Simulation summary

| compound | method | remark | crossing barrier from the upper face to the lower face, with the landed adatom as initial state [eV] | penetration barrier from below, relative to the landing site [eV] |
|---|---|---|---|---|
| Ir adatom on free-standing O-doped 1H-MoTe<sub>2</sub> monolayer (one upper-face Te replaced by O) | HSE06+rVV10 on r²SCAN+rVV10 geometries | not checked against measurements; may not be converged; a trap on the path costs more to leave; from below, a trap on the path costs more to leave | 0.37 | 0.17 |